Simulation summary

| formula | symmetry | system | theory | remark | result |
|---|---|---|---|---|---|
| Cu₂HgSnSe₂Te₂ | Fmm2 | neutral Cu vacancy (V_Cu), supercell size: 32 atoms | DFT (r2SCAN) | - | DOS near E_F (about ±0.4 eV) 0.332 states/eV per atom |
| Ba2TiTaO6 | Fm-3m | - | r2SCAN+SOC | doubtful | DOS near E_F (about ±0.4 eV) 0.232 states/eV per atom |
| W₅Mo₄ | - | (100) slab, approx. thickness 9 Å, Co instead of the outermost W | DFT (PBEsol) | - | work function φ 4.34 eV |
| Ca₄AsS₂Cl | I4/mmm | Si at the As position (Si_As), substitution level 1/4 | DFT (r2SCAN) | - | net magnetic moment of the simulation cell (spin only) 1 μB |
| ZrNi₂Si₂ | I4/mmm | Sn at the Si position (Sn_Si), substitution level 1/10 | PET-OMat-S (machine-learned potential) | - | ΔE_sub 1.91 eV |
| In₃Ga₄P₅As₂ | R3m | Si at the Ga position (Si_Ga) (site 3 of 4), substitution level 1/12 | DFT (r2SCAN) | doubtful | ΔE_sub 1.58 eV |
| Ti₃Ga | Pm3̄m | - | r2SCAN+SOC | - | formation energy from the elements -0.34 eV atom⁻¹ |
| GaPO₂S₂ | P1 | I at the S position (I_S) (site 1 of 2), substitution level 1/12 | r2SCAN0 | doubtful | calculated largest energy gap near the Fermi level 2.574 eV |
| Cu₂ZnSnS₄ | P4̄2c | neutral Zn interstitial (Znᵢ), 32-atom supercell, elemental reference states | hybrid DFT (HSE06) | doubtful: it includes the strain energy of another functional's geometry | formation energy E_f 1.72 eV |
| MgScS2 | R-3m | - | PET-MAD-S 1.6 (machine-learned potential) | - | bulk modulus B_0 94 GPa |
| CdSiP₂ | I4̄2d | Se at the Si position (Se_Si), substitution level 1/8 | DFT (LDA) | - | ΔE_sub 2.79 eV |
| Sc₂In₃ (100) surface | P4/m | 17.7 Å thick film | r2SCAN+D3(BJ) | - | work function φ 3.87 eV |
| Nb₈Ge | Fmmm | neutral Nb vacancy (V_Nb) (next to 2 Ge and 12 Nb), 36-atom host supercell, Ge-rich regime | SevenNet-0 (machine-learned potential) | - | formation energy E_f 1.99 eV |
| Sr2Ir2InSi | P4mm | - | DFT (PBEsol) | - | DOS near E_F (about ±0.4 eV) 0.472 states/eV per atom |
| Pd₆ZnSi (100) surface | I4/mmm | 10.1 Å thick film | hybrid DFT (HSE06) | doubtful: it includes the strain energy of another functional's geometry | γ_surf 1.27 J/m2 |
| Ba₅Sr₄Ca₄ | P1̄ | neutral Ba vacancy (V_Ba) (site 1 of 3), 26-atom supercell, elemental reference states | DFT (r2SCAN) | - | formation energy E_f 1.03 eV |